DFT results

## orthorhombic TiMo₅IrAg (Pmm2), Pt_{Ag} defect, 1 of 4 replaced
vdW-DF-cx results
average DOS within approximately ±0.4 eV of the Fermi level: 0.999 states/eV per atom

## Nb5B2As (Fmmm), neutral H interstitial, 32-atom cell
HSE06 hybrid DFT results
average DOS within approximately ±0.4 eV of the Fermi level: 0.248 states/eV per atom

## PdNiGa (P4/nmm), Fe substituting for Pd, 1 in 8
SCAN+rVV10 results
average DOS within approximately ±0.4 eV of the Fermi level: 0.553 states/eV per atom
spin polarisation in the vicinity of the Fermi level: -13.35 %
total magnetic moment per cell: 3.78 μ_B
maximum atom-resolved spin moment: 2.981 μ_B

## beta-molybdenum digermanide (I4/mmm)
MS2 results
average DOS within approximately ±0.4 eV of the Fermi level: 0.205 states/eV per atom

## Y4AsSe3 (I4/mmm), S substituting for Se (site 1 of 2), 1 in 12
r2SCAN meta-GGA results
average DOS within approximately ±0.4 eV of the Fermi level: 0.407 states/eV per atom

## tetragonal TiTaNbRu₃ (P4mm), neutral Nb_{Ta} defect, 24-atom supercell
HSE06 hybrid DFT results
average DOS within approximately ±0.4 eV of the Fermi level: 0.558 states/eV per atom

## rhombohedral Y₈SiAs₄S₃ (R3̄m), neutral S_{As} defect (site 1 of 2), 32-atom supercell
HSE06 hybrid DFT results
average DOS within approximately ±0.4 eV of the Fermi level: 0.227 states/eV per atom

## orthorhombic Pd₈AuIn₂ (Immm)
DFT (PBEsol) results
average DOS within approximately ±0.4 eV of the Fermi level: 0.674 states/eV per atom